PBEsol ΔSCF on r²SCAN+rVV10 geometries run on bare β-Si3N4(10-10), surface N atom (bonded to H and 2 Si; 0.1 Å below the adsorbate-free surface's top heavy atom) beside reacted HF (split into F (on Si) and H (on N)), coverage 0.76 per nm² (remark: its lab check passed, but had no case like this; other products may be lower) finished: BE(N 1s) relative to E_vac of the surface prior to adsorption (single-line experimental calibration) = 403.50 eV, N 1s binding energy shift relative to the substrate peak = -0.16 eV
r²SCAN ΔSCF on r²SCAN+rVV10 geometries run on OH-terminated α-cristobalite SiO2(101) bearing 4.9 single Si–OH groups per square nanometer, N atom (in C10H25HfN2O; bonded to 2 C and Hf; one of 2 alike) of the adsorbed product of the step O-Hf(NEtMe)3* + tBuOH → O-Hf(NEtMe)2(OtBu)* + HNEtMe (earlier: Hf(NEtMe)4 binds at O-H and loses NEtMe as HNEtMe), coverage 0.61 per nm² (remark: its lab check passed, but had no case like this; the product may have lower forms) finished: BE(N 1s) relative to E_vac of the surface prior to adsorption (single-line experimental calibration) = 402.63 eV